Computed values

ScTaO3 [C2], no spin / r²SCAN+U / ρ 7.94 g cm⁻³
Cu4Fe2O5 [C2] / r²SCAN+U / ρ 4.74 g cm⁻³
In2TeSe5 [P1] / r²SCAN+rVV10 / ρ 5.49 g cm⁻³ / energy above the convex hull of competing phases 53 meV atom⁻¹ / cohesive energy 3.04 eV per atom
Rb8Cu3Pd9S16 [P2/m] / r²SCAN+rVV10 / ρ 4.54 g cm⁻³ / energy above the convex hull of competing phases 28 meV atom⁻¹ / cohesive energy 3.80 eV per atom
LaLu2N3 [P-3m1] / DFT-r2SCAN / ρ 9.85 g cm⁻³ / cohesive energy 6.30 eV per atom
SrAgCuSiSe4 [I-4] / r²SCAN+rVV10 / ρ 5.34 g cm⁻³ / energy above the convex hull of competing phases 20 meV atom⁻¹ / cohesive energy 3.97 eV per atom
Mg5As2Te2 [P-3m1] / r²SCAN+rVV10 / ρ 3.73 g cm⁻³ / energy above the convex hull of competing phases 77 meV atom⁻¹ / cohesive energy 3.06 eV per atom
Sr3Er2Ru12O36 [Pm] / DFT-r2SCAN / ρ 6.14 g cm⁻³ / energy above the convex hull of competing phases 108 meV atom⁻¹
CsAg [Pm-3m] / DFT-r2SCAN / ρ 4.58 g cm⁻³ / cohesive energy 1.67 eV per atom / DOS(EF) 0.025 per eV per atom
GeBAsO6 [Cc] / DFT-r2SCAN / ρ 4.15 g cm⁻³ / energy above the convex hull of competing phases 66 meV atom⁻¹ / cohesive energy 5.09 eV per atom
Ba2ZnMoO6 [Fm-3m] / DFT-r2SCAN / ρ 6.62 g cm⁻³ / energy above the convex hull of competing phases -6 meV atom⁻¹ / cohesive energy 5.41 eV per atom
HgBe4Se5 [P21] / r²SCAN+rVV10 / ρ 5.52 g cm⁻³ / cohesive energy 3.75 eV per atom